Calculated properties

DFT-PBEsol run on Si self-diffusion along the Σ19 (331)[1-10] symmetric tilt grain boundary in diamond-cubic Si, charge 0 (remark: not checked against measurements) finished: Si self-interstitial atom formation energy = 2.11 eV